Task: estimate the the study of a defect in DD-RSH-CAM (with r2SCAN+rVV10's lattice and size correction) result for a Fe interstitial (Fe(i)) in zinc-blende MgTe.
Answer: DD-RSH-CAM donor transition level below the conduction band minimum 0.54 eV, acceptor charge transition level (CTL) of the defect above E_V in DD-RSH-CAM 3.49 eV and depth of the deepest CTL from the closest band edge (DD-RSH-CAM functional) 1.99 eV

Task: estimate the DFT-r2SCAN result for tetragonal intermetallic VCu2(105) surface (space group I4/mmm).
Answer: electron work function 4.2 eV

Q: What does B3LYP give for La16Bi16O47S (space group P1)?
A: The calculated energy gap including spin-orbit interaction is 4.27 eV and the crystal density is 6.46 g/cm3.

Q: What does r2SCAN+rVV10 give for rhombohedral InGeTe2(10-11) surface (space group R-3m)?
A: The surface energy is 0.4 J m⁻².

Q: What does G0W0 from r2SCAN give for orthorhombic scandium aluminum nitride (ScAlN2) (space group Pmc21)?
A: The calculated G0W0 band gap is 4.50 eV.

Q: What does DFT-r2SCAN give for tetragonal sodium mercury tin sulfide (Na2HgSnS4) (space group I-4)?
A: The atomic volume is 27 Å³ per atom.

Q: What does DFT-r2SCAN give for LaCu2Cd9 (space group I41/amd)?
A: The magnetic moment per atom is 0.0 Bohr magnetons per atom.

Task: estimate the DFT-r2SCAN result for orthorhombic scandium iron silicide (Sc3Fe2Si3) (space group Cmcm) (no spin).
Answer: atomic volume 16 Å³ per atom